Simulation summary

triclinic PdTi16V7O40 (space group P-1) / r2SCAN+U / formation energy -2.98 eV per atom
orthorhombic CsAgHfSe2S (space group Pnma) / r2SCAN+rVV10 / formation energy -1.28 eV per atom
tetragonal SrIr8O20 (space group P-421m) / r²SCAN / formation energy -0.97 eV per atom
orthorhombic RbAlTaO3F3 (space group I212121) / r²SCAN / formation energy -3.37 eV per atom